Simulation summary

Y5Sb2 [C2/c] by r²SCAN+rVV10 => formation energy -0.8 eV per atom
EuY2Si3O10 [P-1] by r²SCAN => formation energy -3.4 eV per atom
La2Ni4AlSn3 [P-4m2] by r²SCAN => formation energy -0.6 eV per atom
Tl2HgSnCl4 [C2/m] by r²SCAN+rVV10 => formation energy -1.0 eV per atom
CaBi2(O2)(PO4)2 [Fdd2] by r²SCAN => formation energy -2.1 eV per atom
Ce3MnAlS7 [P63] by r²SCAN => formation energy -2.0 eV per atom
Fe2Si3 [P-3m1] by r²SCAN => formation energy -0.2 eV per atom
La3Y3Si4 [Amm2] by r²SCAN => formation energy -0.7 eV per atom